Pd-doped Σ7 (213̄0)[0001] symmetric tilt grain boundary of hcp Ru (solute on the most highly compressed Ru site, 0.61 nm² of boundary per solute atom) was studied in r2SCAN meta-GGA (remark: this method missed its lab check), where its E_seg relative to a substitutional site in bulk Ru (negative if bound) equals -0.03 eV.
Zn-segregated Ru(0001)/α-quartz SiO₂(0001) coincidence interface, O-terminated (A = 0.82 nm² per solute, coincidence lattice of 13:4 surface meshes, azimuthal rotation 13.9°, SiO₂ strained by -0.9% and -0.9%) was studied in r2SCAN meta-GGA (remark: not checked against measurements; an idealized interface, with no sites tried inside the SiO2; may depend strongly on the coverage), where its min E_seg vs. substitutional solute in bulk Ru (E_seg < 0: segregation favored) equals -1.28 eV.
Mg at the coincidence interface of Ru(0001) with bcc Ta(110) (substituting on the most compressed Ru site, one solute atom per 0.76 nm², matched at 6:5 surface cells, rotated by 19.5°, Ta strained by 0.2% and -1.8%) was studied in r2SCAN meta-GGA (remark: not checked against measurements; an idealized interface, with no sites tried inside the Ta), where its E_seg relative to a substitutional site in bulk Ru (negative if bound) equals -0.06 eV.
Within r2SCAN meta-GGA, Ag at the Ru(0001)/TiN(111) coincidence interface with N-terminated TiN (most compressed Ru site substituted (one solute per 1.01 nm²), 16:13 commensurate cells, misorientation 13.9°, TiN strains 0.3% and 0.3%) (remark: not checked against measurements; an idealized interface, with no sites tried inside the TiN) is found to have an E_seg relative to a substitutional site in bulk Ru (negative if bound) of -0.67 eV.
Al dopant at the coincidence-matched Ru(0001)–Ti(0001) heterointerface (substitutional solute on the most compressed Ru site, one solute atom per 1.01 nm² of interface, 16:13 surface-cell coincidence, in-plane rotation of 13.9°, in-plane strains of 2.2% and 2.2% in Ti) was studied in r2SCAN meta-GGA (remark: not checked against measurements; an idealized interface, with no sites tried inside the Ti), where its E_seg relative to a substitutional site in bulk Ru (negative if bound) equals -0.15 eV.
Within r2SCAN meta-GGA, Ag at the Ru(0001)/Si-terminated 3C-SiC(111) coincidence interface (solute in place of Ru, 1.2 Å away from the interface plane, areal density one solute per 0.76 nm², 4:3 cell matching, rotation angle 30°, SiC in-plane strains of 1.4% and 1.4%) (remark: not checked against measurements; an idealized interface, with no sites tried inside the SiC) is found to have an E_seg relative to a substitutional site in bulk Ru (negative if bound) of -1.06 eV.